Simulation summary

Task: estimate the LDA result for CaAl2O4 in Fd-3m (remark: doubtful: it includes the strain energy of another functional's geometry).
Answer: formation energy -3.31 eV/atom
In the lab, CaAl2O4 (P21/c) shows a formation enthalpy of -2327 kJ/mol (298 K).

Task: estimate the LDA result for LiAlO<sub>2</sub> (lithium aluminum oxide) in R-3m, rhombohedral (remark: doubtful: it includes the strain energy of another functional's geometry).
Answer: formation energy -2.84 eV/atom
Measurements on LiAlO2 (phase not stated) find a formation enthalpy of -1188.7 kJ/mol (298 K).

Task: estimate the MS2 result for Hg<sub>2</sub>SeTe<sub>3</sub>Zn<sub>2</sub> in Pmm2, orthorhombic (remark: doubtful: it includes the strain energy of another functional's geometry).
Answer: formation energy -0.30 eV/atom

Task: estimate the HSE06 result for CoLaY in Immm, orthorhombic.
Answer: formation energy 0.10 eV/atom